Simulation summary

the study of a defect (r2SCAN, against HSE06's band edges) predicts that a Fe$_\text{i}$ center in La$_3$GaO$_6$ (No. 36) has a defect's formation energy in mid-gap, under the growth that favours it of 2.20 eV and an interstitial's formation energy in mid-gap, from its element of 2.20 eV.
the study of a defect (r2SCAN, against HSE06's band edges) gives a Mg$_\text{i}$ center in tetragonal CdP$_2$ a defect's formation energy in mid-gap, under the growth that favours it of 2.21 eV and an interstitial's formation energy in mid-gap, from its element of 1.01 eV.
the study of a defect (r2SCAN, against HSE06's band edges) predicts that a Li$_\text{i}$ center in Ba$_3$Lu$_2$O$_6$ (No. 139) has a defect's formation energy in mid-gap, under the growth that favours it of -0.69 eV and a mid-gap cost of interstitial Li from its element of -1.04 eV.
the study of a defect (r2SCAN, against HSE06's band edges) gives Ga on Te's site in TeSeO4 (Ima2) a defect's formation energy in mid-gap, under the growth that favours it of 0.57 eV.